crystal & case & functional & remark & Gibbs energy rise at 25 °C (between the two points that set ωB97M-V's barrier) [kJ/mol] \\
\hline
HF$_{2}$⁻-induced splitting of Si(CH$_{3}$)$_{3}$-NHSiH$_{3}$ (SiCN model cluster) at its Si–N bond under aqueous conditions & 3 further explicit waters, etchant at 1 mol/L, associative path & B3LYP-D4/C-PCM & this method missed its lab check; ωB97M-V's Si-N barriers are far below those from measured etch rates & 81.8 \\
cleavage by aqueous H$_{3}$PO$_{4}$ of the Hf–N bond in a Hf(OH)$_{3}$-NHHf(OH)$_{3}$ cluster modeling the oxidized surface of hafnium nitride & 3 further explicit waters, etchant at 1 mol/L, a path on which the metal first binds the new group & B3LYP-D4/C-PCM & this method missed its lab check; rough, as its top isn't a saddle; the metal has fewer neighbors than in many solids, so may react far more easily than its film; the metal may hold too few waters; ωB97M-V's barriers on metals are below measured ones; forms with a further bridge, which can be much lower, were left out & 53.0 \\
the aqueous cleavage of the Hf-O bond of Hf(OH)3-OY(OH)2(H2O) (a cluster model of doped or mixed HfO2) by HCl & 3 further explicit waters, etchant at 1 mol/L, its parts already together, a path on which the metal first binds the new group & B3LYP-D4/C-PCM & this method missed its lab check; the metal has fewer neighbors than in many solids, so may react far more easily than its film; the metal may hold too few waters; ωB97M-V's barriers on metals are below measured ones; forms with a further bridge, which can be much lower, were left out & 57.3 \\
aqueous cleavage of the Si-H bond of SiH(SiH3)2-H (a cluster model of silicon) by two HF & 3 further explicit waters, etchant at 1 mol/L, its parts already together, associative path & B3LYP-D4/C-PCM & this method missed its lab check & 108.3 \\
breaking of the silicon-silicon bond in Si(OH)$_{3}$-SiH$_{2}$OH (a molecular model of silicon) by HF under aqueous conditions & 3 further explicit waters, etchant at 1 mol/L, associative path & B3LYP-D4/C-PCM & this method missed its lab check & 89.7 \\
the aqueous cleavage of the Si-O bond of Si(OH)F2-OH by H3PO4 & 3 further explicit waters, etchant at 1 mol/L, associative path & B3LYP-D4/C-PCM & this method missed its lab check & 26.9 \\
OH⁻-induced splitting of GeH(OH)$_{2}$-SiH$_{3}$ (SiGe model cluster) at its Ge–Si bond under aqueous conditions & 3 further explicit waters, etchant at 1 mol/L, associative path & B3LYP-D4/C-PCM & this method missed its lab check; ωB97M-V's barriers for Ge and SiGe are far above those from measured etch rates & 100.1 \\
the aqueous cleavage of the Si-O bond of Si(CH3)2F-OSiH3 (a cluster model of a low-k organosilicate) by HF2⁻ & 3 further explicit waters, etchant at 1 mol/L, associative path & B3LYP-D4/C-PCM & this method missed its lab check & 78.3 \\